DFT results

- aqueous oxidation of the Ge-Ge bond of Ge(SiH3)2(OH)-GeH3 (a cluster model of SiGe) by HO2⁻, 3 further explicit waters, etchant at 1 mol/L, one-step oxidation: PBE0-D3(BJ)/SMD//B3LYP-D4 (remark: this method missed its lab check; the change with temperature is unreliable; ωB97M-V's barriers for Ge and SiGe are far above those from measured etch rates) lg(k/s⁻¹) per bond from Eyring theory at 80 °C and c(etchant) = 1 mol/L 1.3
- amorphous Al2O3 with 7.2 OH per nm², reaction BuNH2 → C4H10N* + H* (by N-H scission; BuNH2 = butylamine), 1.11 nm² cell: optB88-vdW//r2SCAN+rVV10 (remark: not checked against measurements; one patch of a glass that a learned potential made; the slab has a lower form) adsorbed-product state energy with respect to the isolated reactants -0.54 eV
- the reactant complex of the gas-phase ligand exchange IrCp(CO)2 + AlCl3 → IrCl(CO)2 + AlCpCl2, singlet: ωB97M-V//ωB97X-D3(BJ) (remark: not checked against measurements) ΔH(298 K) relative to separated reactants -132.2 kJ/mol
- amorphous InGaZnO4 of low density (5.53 g/cm³), In atom (with a share of the trapped electrons; neighbours O at 2.15, 2.17, 2.18 and 2.52 Å; nearest metal In at 2.77 Å; 2.07 Å from the defect) at an O vacancy holding one H (charge -1; as H on metal; the missing O was bonded to 2 In and 1 Ga; nearest metals In at 1.4 Å, In at 2.1 Å, Ga at 2.7 Å, Ga at 3.2 Å and Zn at 3.2 Å): r2SCAN meta-GGA (remark: a learned potential made the glass; it may ionize in a larger cell; metals trap two of the electrons, and in HSE06 such forms are almost never as stable as charge +1) additional s electron count in the atom's sphere compared with its defect-free value 0.17
- bixbyite In2O3 in Ia-3, Ru on In's site, charge +2, spin 3/2, on the In site with 6 O at a mean 2.18 Å, about S6 symmetry, nucleus: O with 4 In at 2.10 to 2.26 Å, 4.04 Å from the atom with the most spin, mean of 6 alike: HSE06 hybrid DFT PAW-sphere p spin population of the atom 0.017 electrons
- one O atom on free-standing graphene with a single C vacancy: rev-vdW-DF2 on r2SCAN+rVV10 geometries (remark: r2SCAN+rVV10 missed the one such barrier measured; the top is no saddle, but the path's highest minimum; only between two bound sites, not for getting free; leaving the opening costs more; partly strain, at r2SCAN+rVV10's lattice constant) penetration barrier through the sheet from the landing site 0.00 eV
- an adatom of Y on free-standing monolayer 2H-MoTe2: HSE06 hybrid DFT (remark: such sites, shapes and spins missed their lab check) out-of-plane height of Y above the monolayer's outer atomic plane in the +1 charge state 1.98 angstrom, Bader charge of Y for the defect in charge state +1 1.33 e, nearest-neighbor Y–Te distance in charge state 0 2.94 angstrom, out-of-plane height of Y above the monolayer's outer atomic plane in the 0 charge state 2.00 angstrom, Bader charge of Y for the defect in charge state 0 1.17 e, nearest-neighbor Y–Te distance in charge state -1 2.90 angstrom
- aqueous [HfF3(H2O)5]⁺, dodecahedral, singlet: B3LYP-D4/C-PCM with no outer waters (remark: a structure keeps a stray imaginary mode) minimum bond length r$_{min}$(Hf–F) 1.987 angstrom, maximum Hf–F bond length 2.010 angstrom, length of the shortest Hf–OH₂ bond 2.290 angstrom, length of the longest hafnium–water bond 2.357 angstrom
- α-cristobalite SiO2(101) with 4.9 single silanols per nm², O atom (in C2H4O; bonded to C, and to Si of the surface) of reacted MeCHO (turned into C2H5O2 (with OH from the slab, on Si)), coverage 0.61 per nm²: r2SCAN on r2SCAN+rVV10 geometries (remark: other products may be lower) ground-state QTAIM charge of O -1.42 e, net Bader charge of the core-ionized oxygen atom, core-hole charge included -0.80 e, Bader electron gain ΔN of the adsorbate in response to core ionization (overestimates the transferred charge) 0.26
- H$_2$O* + Cl* → HCl* + OH* on the Si-terminated IrSi(011) surface (b < a < c): rev-vdW-DF2 (remark: this method missed its lab check; only an estimate, as no saddle converged; the top lies below the separated reactants or products) activation energy relative to the separately adsorbed reactants 0.50 eV
- a-In–Ga–Zn–O with cation ratio In:Ga:Zn = 10:1:1, In atom (bonded to 5 O at 2.06 to 2.41 Å), defect-free, quenched sample 2: r2SCAN with semicore states (remark: such values missed their lab check, which had only other elements; a learned potential made the glass) ¹¹⁵In quadrupolar coupling constant C_Q 183 MHz
- interstitial F in amorphous Ga-Zn oxide (Ga:Zn = 2:1), at a site where it rests at charge -1 as a fluoride ion, with F bonded to Ga at 1.91 Å, Zn at 1.96 Å, Fermi level at the conduction band minimum, against ½F2: r2SCAN meta-GGA (remark: a learned potential made the glass; not checked against measurements; one site in one model) formation energy in charge state -1 -3.22 eV